Computed values

SiH₃Cl(a) → SiH₂Cl(a) + H(a) on Si-terminated Mo₃Si(110) predosed to a coverage of 8.9 Cl atoms/nm², A = 1.35 nm²
functional: RPBE//rev-vdW-DF2
remark: not checked against measurements
reaction energy (each species adsorbed separately): 1.66 eV

reaction Al(EtCp)* → Al* + (EtCp)* on Al-terminated NiAl(100)
functional: optB88-vdW//rev-vdW-DF2
remark: this method puts whole depositions too far uphill; an adsorbate's ring lies on the surface, and has nearly left its metal
reaction energy (each species adsorbed separately): -1.06 eV